compound & space group & case & functional & result \\
\hline
Hf$_2$CoAuSn$_2$ & R3m, no. 160 & - & LDA & hole mass (harmonic mean over directions) 0.477 m_e \\
Cd2ZnS2Se & Imm2 & (010) surface, 8.3 Å film & HSE06@PBE & calculated smallest direct gap 2.313 eV \\
CrPt$_{3}$Se$_{8}$ & #10 & 2D sheet, 2 layers & rev-vdW-DF2 & net magnetic moment 0.23 μB/atom \\
Cd$_{2}$HgS$_{2}$Te & #156 & (11$\bar{2}$0) slab, 4.3 Å film & HSEsol & calculated smallest direct gap 2.570 eV \\
CO$_{2}$Ti$_{2}$ & #119 & substitutional arsenic on the carbon site (AsC), 1 in 5 & PBE+D3(BJ) & lattice constant a 3.307 Å; lattice constant c 11.61 Å; mean distance from the doped site to its 4 nearest neighbours 2.592 Å; change in volume per atom 1.115 % \\
lead(II) sulfide (PbS) & - & (110) slab, about 8 Å thick & rev-vdW-DF2 & electron affinity 3.56 eV \\
Al$_{2}$CuIr & #67 & (110) slab, 6.5 Å film & PBE & surface energy 1.60 J/m2 \\
Br$_{2}$O$_{11}$Te$_{6}$ & #63 & neutral oxygen vacancy defect (VO) (site 1 of 4), 38-atom cell & HSE06@PBE & calculated widest gap near the Fermi level 2.616 eV; calculated gap between filled and empty levels 2.616 eV \\